Crystal; Symmetry; Case; Method; Largest long-lived d-shell local moment in the paramagnetic state [μ_B]; max. instantaneous d moment [μ_B]
TaNbAs2; Pc; -; PBEsol+DMFT; 0.059; 1.727
PtV2Se6; C2/m; -; PBEsol+DMFT; 0.857; 1.994
Mn2Ga2Si; -; film, in (0001) orientation,, with a thickness of about 10 Å, orientation given in the ordered crystal's own axes; PBEsol+DMFT; 2.748; 3.087
lacunar spinel V4AlS8; F-43m; S-site Se (4-fold site), site fraction 1/16; PBEsol+DMFT; 0.947; 2.017